Computed values

Compound  System  Functional  Remark  Decadic logarithm of the uptake rate ratio r(W(110))/r(Si$_3$N$_4$) at 150 °C  Decadic logarithm of the uptake rate ratio r(W(110))/r(Si$_3$N$_4$) at 250 °C  Decadic logarithm of the uptake rate ratio r(W(110))/r(Si$_3$N$_4$) at 350 °C
bare W(110) surface versus an amorphous Si$_3$N$_4$ surface with 4.3 NH$_2$ per nm² and 4.3 NH per nm²  initial uptake of tris(dimethylamino)silane after the inhibitor (dimethylamino)trimethylsilane (100 Pa; a layer with a one-molecule gap in each cell wherever it stays), gas-phase precursor at a pressure of 10 Pa  transition-state theory on r2SCAN+rVV10 (no better than guessing on published processes)  this method missed its lab check on sticking probabilities; first steps on ideal surfaces, not a film's selectivity; one patch of a glass that a learned potential made; the reference surface relaxed to a lower form; the slab has a lower form; this approach missed its lab check on selectivity; uptake on W(110) is rough  12.7  11.6  10.8